Computed values

trigonal Ta2CN2 (P-3m1) (compare: mixture) was studied in LDA against the same mixture, where its E(compound) − E(competing-phase mixture) in DFT-LDA equals 442 meV/atom. monoclinic tantalum dioxide (P2_1/c) (compare: mixture) was studied in LDA against the same mixture, where its E(compound) − E(competing-phase mixture) in DFT-LDA equals 10 meV/atom. Within LDA against the same mixture, monoclinic BiNdBa2O6 (P2_1/c) (compare: mixture) is found to have an E(compound) − E(competing-phase mixture) in DFT-LDA of -66 meV/atom. Within LDA against the same mixture, trigonal PdRb2C2 (P-3m1) (compare: mixture) is found to have an E(compound) − E(competing-phase mixture) in DFT-LDA of 104 meV/atom.